Computed values

## theta-aluminium oxide, Ga–N complex (Ga(Al)–N(O)), charge 0, spin 1/2, on the Al site with 4 O at a mean 1.77 Å and the O site with 3 Al at a mean 1.79 Å, about C1 symmetry, nucleus: O with 3 Al at 1.76 to 1.88 Å, 2.9 Å from the atom with the most spin
PBEsol on HSE06 geometries results
isotropic hyperfine interaction with the oxygen-17 nucleus: -2.38 MHz
electron–nuclear dipolar coupling constant T for ¹⁷O (A∥ = A_iso + 2T): -4.82 MHz
¹⁷O quadrupole coupling constant: 3.36 MHz
atomic spin population (Voronoi partitioning): 0.029 electrons

## hafnium dioxide (HfO2) (space group Pca21), Ti–vacancy complex (Ti(Hf)–V(O)), charge +1, spin 1/2, on the O site with 4 Hf at a mean 2.18 Å, about C1 symmetry, nucleus: O with 3 Hf at 2.09 to 2.32 Å and 1 Ti at 2.23 Å, 2.23 Å from the atom with the most spin
r2SCAN on HSE06 geometries results
remark: the electron may be partly the host's own; in a test radical the isotropic part was over 25% off the all-electron value
isotropic hyperfine interaction with the oxygen-17 nucleus: -5.20 MHz
electron–nuclear dipolar coupling constant T for ¹⁷O (A∥ = A_iso + 2T): -2.26 MHz

## monoclinic zirconium oxide, Si–Si complex (Si(Zr)–Si(Zr)), charge +1, spin 1/2, about C1 symmetry, nucleus: O with 4 Zr at 2.15 to 2.37 Å, 2.5 Å from the atom with the most spin
HSE06 results
isotropic hyperfine interaction with the oxygen-17 nucleus: -14.3 MHz
electron–nuclear dipolar coupling constant T for ¹⁷O (A∥ = A_iso + 2T): -7.00 MHz
¹⁷O quadrupole coupling constant: -0.84 MHz
asymmetry parameter η: 0.22
atomic spin population (Voronoi partitioning): 0.039 electrons
l = 0 projected spin population in the atom's PAW sphere: 0.002 electrons

## rock-salt magnesia, Ga–Sc complex (Ga(Mg)–Sc(Mg)), charge +1, spin 1/2, about C2v symmetry, nucleus: O with 5 Mg at 2.07 to 2.13 Å and 1 Ga at 2.17 Å, 2.17 Å from the atom with the most spin, mean of 2 alike
r2SCAN on HSE06 geometries results
remark: this charge is never the stable one; in a test radical the isotropic part was over 25% off the all-electron value
isotropic hyperfine interaction with the oxygen-17 nucleus: -119 MHz
electron–nuclear dipolar coupling constant T for ¹⁷O (A∥ = A_iso + 2T): -11.7 MHz

## beta-Ga2O3 (space group C2/m), Fe on Ga's site next to interstitial H, charge 0, spin 2, on the Ga site with 6 O at a mean 2.00 Å, about C1 symmetry, nucleus: O with 3 Ga at 1.85 to 2.08 Å and 1 Fe at 2.07 Å, 2.07 Å from the atom with the most spin
DD-PBE0 on HSE06 geometries results
isotropic hyperfine interaction with the oxygen-17 nucleus: -9.39 MHz
electron–nuclear dipolar coupling constant T for ¹⁷O (A∥ = A_iso + 2T): -1.75 MHz
¹⁷O quadrupole coupling constant: -3.17 MHz
atomic spin population (Voronoi partitioning): 0.051 electrons

## tetragonal strontium titanium oxide, Ti-site Tc, charge 0, spin 3/2, about C1 symmetry, nucleus: O with 2 Ti at 1.88 to 2.04 Å and 2 Sr at 2.66 to 2.70 Å, 4.4 Å from the atom with the most spin
r2SCAN on HSE06 geometries results
remark: some of the distortion may be the host's own; in a test radical the isotropic part was over 25% off the all-electron value
isotropic hyperfine interaction with the oxygen-17 nucleus: -0.33 MHz
electron–nuclear dipolar coupling constant T for ¹⁷O (A∥ = A_iso + 2T): -0.43 MHz

## rutile germanium oxide (space group P42/mnm), Ge-site Au, charge 0, spin 1/2, about C2h symmetry, nucleus: O with 2 Ge at 1.87 to 1.92 Å and 1 Au at 1.96 Å, 1.96 Å from the atom with the most spin, mean of 2 alike
PBEsol on HSE06 geometries results
isotropic hyperfine interaction with the oxygen-17 nucleus: -8.11 MHz
electron–nuclear dipolar coupling constant T for ¹⁷O (A∥ = A_iso + 2T): -2.03 MHz
¹⁷O quadrupole coupling constant: 10.2 MHz
atomic spin population (Voronoi partitioning): 0.008 electrons

## hafnon (hafnium orthosilicate), Ti–vacancy complex (Ti(Hf)–V(Si)), charge -3, spin 1/2, about Cs symmetry, nucleus: O with 2 Hf at 1.92 to 1.97 Å, 2.6 Å from the atom with the most spin
DD-PBE0 on HSE06 geometries results
isotropic hyperfine interaction with the oxygen-17 nucleus: -8.17 MHz
electron–nuclear dipolar coupling constant T for ¹⁷O (A∥ = A_iso + 2T): -3.19 MHz
¹⁷O quadrupole coupling constant: 2.06 MHz
atomic spin population (Voronoi partitioning): 0.015 electrons